zinc blende GaP, tin-for-phosphorus substitution (SnP), net spin 2 μB at charge +1 and 1 μB at charge 0 by HSE06 hybrid DFT (remark: the spin is unsure) -> total mass-weighted distortion ΔQ (+1/0) 1.99 amu^½ Å, largest single-atom relaxation between charge states +1 and 0 0.11 Å